DFT results

Compound & Symmetry & System & Method & Remark & Result \\
\hline
Zr3VIn2C2 & P3m1, No. 156 & - & r²SCAN & - & lattice parameter along the a axis 3.291 Å; c-axis lattice parameter 14.61 Å; density 7.007 g/cm3; average nearest-neighbor distance 2.435 Å; minimum atomic pair distance r_min 2.116 Å \\
Ca6InO8 & Fm-3m, No. 225 & neutral Kr_{i}, relative to the pure elements, supercell of 30 atoms & GGA-PBEsol & - & formation energy 1.57 eV \\
As5Te7I & P1, No. 1 & Si_{As} (site 1 of 5), 1 of 10 replaced & MS-B86bl & doubtful: it includes the strain energy of another functional's geometry & energy of substitution 0.64 eV \\
(10-11)-oriented La4ZnAl2 surface & R-3m, No. 166 & slab thickness = 8.9 Å & r²SCAN & - & N(E) within ~0.2 eV of E_F 0.838 states/eV per atom \\